DFT results

freestanding (011)-oriented HfO2 thin film 8 cation layers thick, cut from the ferroelectric orthorhombic Pca2_1 phase, polar c axis, 3 O replaced with F (2 F per O) on each face of a 37 Å² surface cell; PBEsol on r2SCAN+rVV10 geometries (remark: not checked against measurements; includes the effect of the field from its faces' net charge); relative energy ΔE with the bulk m-phase (P21/c) and isolated HF and H2O at 0 K as reference states -125.5 meV per cation